| Crystal | Space group | Functional | Remark | ΔE_hull [meV/atom] | Volumetric mass density [g/cm^3] |
|---|---|---|---|---|---|
| KTmGeCl6 | P312 | r2SCAN+rVV10 | 4f levels left out | 32 | 3.10 |